With scalar-relativistic r²SCAN, we obtain for an isolated neutral Cl–Ni atom pair (lowest electronic state found) a relative energy E_rel of the second-lowest vs. the lowest electronic configuration found at 0.3 Å of 0.17 eV, a relative energy E_rel of the second-lowest vs. the lowest electronic configuration found at 0.45 Å of 0.81 eV, a relative energy E_rel of the second-lowest vs. the lowest electronic configuration found at 0.5 Å of 0.25 eV, a relative energy E_rel of the second-lowest vs. the lowest electronic configuration found at 1 Å of 0.47 eV, a relative energy E_rel of the second-lowest vs. the lowest electronic configuration found at 1.1 Å of 0.39 eV and a relative energy E_rel of the second-lowest vs. the lowest electronic configuration found at 1.2 Å of 0.89 eV.

With HSE06, we obtain for wurtzite AlN co-doped with Zn (25% of cation sites) and Hf (25% of cation sites) (stress-free, one quasi-random Al24Zn12Hf12N48 cell) a longitudinal acoustic velocity along c (open circuit) of 6.31 km/s.

Calculations on a Cl atom (bonded to Ta; one of 5 alike) of intact adsorbed TaCl5 on dried amorphous SiO2, with strained, exposed Si and 1.4 free OH per nm² (coverage 0.69 per nm²) with HSE06 ΔSCF on r²SCAN+rVV10 geometries (remark: not checked against measurements; one small patch, and a learned potential made the glass; the surface is metastable, as it has a lower form; at best metastable, as a reacted form is lower; a bond of the surface opens) yield a Cl 2p3/2 core-level shift relative to Cl bonded to Ta in gas-phase TaCl5 (heavy-atom neighbor at 2.27 Å) of -3.11 eV.

With DLPNO-CCSD(T)/CBS//B3LYP-D4 plus ωB97M-V/SMD solvation with no outer waters, we obtain for F⁻ coordination to aqueous [InF4(H2O)2]⁻ that releases H2O and forms [InF5(H2O)]²⁻ (remark: the same calculation in ωB97M-V/SMD missed its lab check; the method's mean absolute error on like measurements is 9.5 log units) a base-10 logarithm of the binding constant K at 25 °C of 11.5.

With rev-vdW-DF2, we obtain for pseudomorphic V on Cu(111) (remark: the same calculation in r2SCAN+rVV10 missed its lab check on wetting; the program warned about an electronic state) an E_b per atom at 1 ML vs. free atoms (positive = bound) of 4.76 eV.

Calculations on CoH(PF3)4_ad on the CoAl(110) facet terminated by both Al and Co and already bearing PF3 at a surface density of 1.9 nm⁻² (1.6 nm² cell) with rev-vdW-DF2 (remark: this method missed its lab check on clean surfaces) yield an E_ads (negative if bound) of -0.68 eV and an adsorption energy penalty vs. the clean surface (positive = weaker binding) of -0.15 eV.

With HSE06, we obtain for nitrogen substituting for oxygen in amorphous indium zinc oxide with In:Zn = 5:1 (at an O site originally bonded to Zn at 2.04 Å, In at 2.27 Å, In at 2.32 Å, In at 2.43 Å, In at 2.53 Å) (remark: a learned potential made the glass; not checked against measurements, and a related check on crystals missed; a single hole may be bound too weakly; one site in one model) an effective electron correlation energy (U) of -0.26 eV.

With r²SCAN-D4//ωB97X-D3(BJ), we obtain for the reaction InF2(NH2)(g) + e⁻ → InF2(g) + NH2⁺(g) + 2e⁻ (remark: not checked against measurements) a thermochemical threshold at 0 K of 13.72 eV.

Calculations on the reaction 1/2 F2(g) → F(surface) on initially bare NiSi(010) surface (Pnma, shortest axis b) at an adsorbed F coverage of 10.6 nm⁻² (1.13 nm² cell) with r²SCAN+rVV10 (remark: not checked against measurements; a rebuilt layer, which a real surface needn't reach; the starting surface has a lower form) yield a cumulative average reaction energy up to this coverage, starting from zero of -4.27 eV and a mean ΔE_rxn from 7.1 nm⁻² up to this coverage of -3.81 eV.

With transition-state theory on rev-vdW-DF2//r²SCAN+rVV10, we obtain for the reaction [CHO2]* + Ru(tmm)(CO)3 → [CHO2]Ru(tmm)(CO)2* + CO (Ru(tmm)(CO)3 = tricarbonyl(trimethylenemethane)ruthenium) at a full inhibitor layer of HCOOH (bound by HCOOH → CHO2* + ½ H2; 5.6 per nm²) on bare TiN(100) (1.78 nm² cell, gas at 10 Pa) (remark: not checked against measurements; from a constrained structure, not a true saddle; with estimated vibrations) an Arrhenius activation energy E_a with the adsorbed state as initial state, T = 250 °C of 2.38 eV, a log10 k_fwd (k_fwd in s⁻¹, adsorbed reactant) at 250 °C of -9.8, a common logarithm of the rate coefficient for the reverse process (per second) at 250 °C of 8.5 and a log10 of the reaction probability at 250 °C of -24.0.

With PBEsol, we obtain for tetragonal Ag2SrGe2 [I4/mmm] (remark: not checked against measurements) a spin-summed Fermi surface area of 20.7 Å⁻², a v_F (Fermi-surface average) of 9.00 ×10⁵ m/s and a density of states at the Fermi level of 0.304 states/(eV atom).

Calculations on gaseous In(EtCp)Me⁻ (singlet, rearranged, anion of: (ethylcyclopentadienyl)(methyl)indium) with ωB97X-D3(BJ) yield a zero point energy (ZPE) of 4.677 eV.